DFT results

According to PBEsol, ruthenium substituting for cobalt at the Σ3 (112)[11̄0] symmetric tilt grain boundary in fluorite CoSi₂ (areal solute density 1/1.04 nm⁻²) (remark: not checked against measurements; the fracture surfaces are metastable) has a solute-induced change in the work of separation per solute atom in the Rice-Wang model, lowest-energy site on either fracture surface (negative = embrittling) of 0.02 eV.
At the HSE06 level, the Hᵢ-Mg_Si complex in 4H-carborundum [P6₃mc] (Si k-site, spin moment 2 μB at q = +1, 1 μB at q = 0, not the ground-state structure at q = +1 but a metastable one) shows a (+/0) defect level above the top of the valence band of 0.22 eV and a (+/0) defect level below the bottom of the conduction band of 2.92 eV.